Q: What does HSE06 give for Se 3d5/2 core electrons in cinnabar-type mercuric selenide?
A: The binding energy with respect to the top of the valence band is 52.55 eV.

Task: estimate the r2SCAN result for Cd 3d core electrons in cubic ordered Mg0.25Cd0.75Te (P-43m, #215) (reference: cadmium, in space group 194).
Answer: binding energy with respect to the top of the valence band 404.51 eV, XPS binding energy shift -0.69 eV, initial-state contribution to the core-level shift -1.55 eV and BE shift due to core-hole screening 0.86 eV

Q: What does HSE06 give for Ga 2p3/2 core electrons in cubic ordered Ga0.25Al0.75Sb (P-43m, #215)?
A: The binding energy with respect to the top of the valence band is 1113.74 eV.

Q: What does r2SCAN give for the Bi 4f core level of Bi2MgO6 (P42/mnm) (reference: bismuth, in space group 166)?
A: The binding energy with respect to the top of the valence band is 156.40 eV, the XPS binding energy shift is -0.60 eV, the initial-state contribution to the core-level shift is -1.24 eV and the BE shift due to core-hole screening is 0.65 eV.